monoclinic perovskite ScBiO3(111) surface
functional: DFT-r2SCAN
valence band maximum below the vacuum level: 5.52 eV

LaHSiO3(10-10) surface (#190)
functional: DFT-r2SCAN
valence band maximum below the vacuum level: 5.21 eV

TiAs2O7(100) surface (#15)
functional: r2SCAN+rVV10
valence band maximum below the vacuum level: 9.20 eV

SnTiO4(110) surface (#113)
functional: r2SCAN+rVV10
valence band maximum below the vacuum level: 7.95 eV

SnHgLi2Se4(010) surface (#7)
functional: r2SCAN+rVV10
valence band maximum below the vacuum level: 6.08 eV

Gd2SiO5(210) surface (#62)
functional: DFT-r2SCAN
valence band maximum below the vacuum level: 6.35 eV

Ba2SiTe4(10-1) surface (#11)
functional: DFT-r2SCAN
valence band maximum below the vacuum level: 4.21 eV

K3SbTe3(100) surface (#198)
functional: r2SCAN+rVV10
valence band maximum below the vacuum level: 4.36 eV